| Formula | Case | Method | Remark | Mean energy of the lowest minority-spin Tc d level in the conduction band above the valence band edge [eV] | Onset of the lowest minority-spin Tc d-derived states in the conduction band above the VBM [eV] | Minority-spin lowest Tc d band top in the conduction band, referenced to the valence band maximum [eV] | Electron filling of the lowest spin-minority Tc d-derived level in the conduction band [%] | Localization on Tc of the lowest minority-spin Tc d level in the CB [%] |
|---|---|---|---|---|---|---|---|---|
| 2H-WS2 (P63/mmc) substitutionally doped with technetium to 7.7×10²⁰ cm⁻³ (4.17% of the tungsten sites) | bulk van der Waals crystal, ordered neutral dopants, lattice fixed at undoped-host r2SCAN+rVV10 values, mm2 (C2v) site, without spin-orbit coupling | TASK on r2SCAN+rVV10 geometries | not checked against measurements; another form is close in energy, and other methods may prefer it | 1.51 | 1.13 | 1.73 | 0.0 | 33 |